{"formula": "gas-phase protolysis Ir(EtCp)(cod) + N2H4 → Ir(NH2NH)(cod) + EtCpH", "case": "EtCpH: 1-ethylcyclopentadiene, cod: 1,5-cyclooctadiene", "xc": "PBE0-D3(BJ)//ωB97X-D3(BJ)", "remark": "the same calculation in ωB97M-V missed its lab check on transition metals' reaction enthalpies", "enthalpy change from reactants to products at 298 K [kJ mol⁻¹]": 148.2}
{"formula": "bare (111)-oriented rhodium surface", "case": "surface Rh atom (bonded to 9 Rh, and to Hf of the adsorbate; level with the adsorbate-free surface's top heavy atom) beside the adsorbed product of the step HfCl4 → HfCl3* + Cl*, coverage 1.01 per nm²", "xc": "RPBE ΔSCF on r2SCAN+rVV10 geometries", "remark": "its lab check passed, but had no case like this; the product may have lower forms", "Rh 3d5/2 XPS peak position on a Fermi-referenced binding-energy scale calibrated with one measured line [eV]": 307.04, "Rh 3d5/2 binding energy shift relative to the substrate peak [eV]": -0.18}
{"formula": "vanadium disilicide (VSi2)", "sg": "P6222", "case": "vanadium self-interstitial, in an open site, not as a dumbbell, lowest such form found", "xc": "PBEsol + dilute-defect thermodynamics with r2SCAN vibrations", "remark": "not checked against measurements", "log10 of the equilibrium defect concentration per lattice site at 400 °C in the stoichiometric crystal": -39.0, "base-10 logarithm of the equilibrium number of defects per lattice site at 400 °C in off-stoichiometric material with 0.2 at.% excess silicon": -51.2, "base-10 logarithm of the equilibrium number of defects per lattice site at 400 °C in off-stoichiometric material with 0.2 at.% excess vanadium": -30.9}
{"formula": "SiO2 on Si(001) under 1.5% biaxial tension", "case": "mean line of the regular Si atoms inside the amorphous SiO2 in a stack", "xc": "r2SCAN ΔSCF on HSE06 geometries", "remark": "one small model of the interface; includes this model's interface dipole", "Si 2p XPS peak position in binding energy (Si VBM at zero, calibrated to one measured peak) [eV]": 103.74}
{"formula": "gaseous ZnH(SiH3)", "case": "name: hydrido(silyl)zinc", "xc": "ωB97X-D3(BJ)", "energy of zero-point vibrations [eV]": 0.832, "lowest harmonic vibrational frequency [cm^-1]": 342, "highest harmonic frequency [cm^-1]": 2220}
{"formula": "hydrogen-passivated Si0.5Ge0.5(100)-(2×1) surface with a single H on every dimer atom", "case": "reaction Ge2H6 → GeH2(GeH3)* + H* (opening one of the surface's Si-Ge bonds), 1.22 nm² cell, gas at 10 Pa", "xc": "transition-state theory on HSE06-D3(BJ)//r2SCAN+rVV10", "remark": "r2SCAN+rVV10 missed its lab check on sticking probabilities; one random arrangement of the alloy; with estimated vibrations", "log10 of the net rate per site in s⁻¹ at 150 °C, ignoring competing reactions": -17.6, "log10 of the net rate per site in s⁻¹ at 250 °C, ignoring competing reactions": -14.1, "log10 of the net rate per site in s⁻¹ at 350 °C, ignoring competing reactions": -11.6, "log10 of the net rate per site in s⁻¹ at 450 °C, ignoring competing reactions": -9.8}
{"formula": "fluorine incorporated in place of oxygen in an amorphous oxide of In, Ga and Zn in the atomic ratio 3:1:2", "case": "at an O site originally bonded to In at 2.07 Å, In at 2.13 Å, In at 2.15 Å, Fermi level at the conduction band minimum, against ½F2 and ½O2", "xc": "HISS", "remark": "a learned potential made the glass; not checked against measurements; one site in one model", "formation energy at charge +1 [eV]": -1.49}
{"formula": "Mo (110), bare", "case": "reaction Ru(tmm)(CO)3 → Ru(tmm)(CO)2* + CO* (Ru(tmm)(CO)3 = tricarbonyl(trimethylenemethane)ruthenium) at a full inhibitor layer of acetic acid (bound by AcOH → C2H3O* + O* + ½ H2; 3.9 per nm²), less one molecule per cell,, 1.54 nm² cell", "xc": "r2SCAN+rVV10", "remark": "not checked against measurements; from a constrained structure, not a true saddle; the inhibitors move aside, over an unknown barrier; the top may be a constrained point on the way into the layer", "ΔE_TS (vs. separated reactants) [eV]": 0.74, "ΔE_TS = E_TS(with inhibitor) − E_TS(without inhibitor), best site on each surface [eV]": 6.09}
{"formula": "gaseous ZrFCl", "case": "name: chlorofluorozirconium", "xc": "ωB97M-V without VV10//ωB97X-D3(BJ)", "remark": "not checked against measurements", "orientationally averaged static electronic polarizability [Å^3]": 12.8}
{"formula": "a-Ta2O5", "case": "one He atom", "xc": "PBE0-D3(BJ) on r2SCAN+rVV10 geometries", "remark": "not checked against measurements; a learned potential made the glass", "energy of solution at the energetically preferred site (w.r.t. the free gas, negative means bound, median of 5 model cells) [eV]": -0.01}
{"formula": "gallium nitride (GaN)", "case": "substitutional arsenic on the nitrogen site next to a missing nitrogen atom, charge +1", "xc": "r²SCAN", "remark": "such values missed their lab check, which had only other elements", "initial-state Ga 2p BE shift vs. pristine bulk (one atom, 1.3 Å from defect center) [eV]": 0.90, "Ga 2p core-electron binding energy shift ΔCEBE referenced to defect-free bulk (initial-state model, mean of 2 atoms at a distance of 2.6 Å from the defect centre) [eV]": 1.17, "Ga 2p core-electron binding energy shift ΔCEBE referenced to defect-free bulk (initial-state model, mean of 2 atoms at a distance of 2.8 Å from the defect centre) [eV]": 0.44, "initial-state Ga 2p BE shift vs. pristine bulk (one atom, 3.3 Å from defect center) [eV]": 0.79, "initial-state Ga 2p BE shift vs. pristine bulk (one atom, 3.7 Å from defect center) [eV]": 0.40}
{"formula": "gaseous Ti(NMe2)(OH)3", "case": "name: (dimethylamido)trihydroxotitanium", "xc": "PBE0-D3(BJ)//ωB97X-D3(BJ)", "remark": "not checked against measurements", "vertical IE [eV]": 8.24, "adiabatic ionization potential [eV]": 7.39, "electron affinity (adiabatic) [eV]": 0.34, "vertical photodetachment energy of the anion [eV]": 1.05}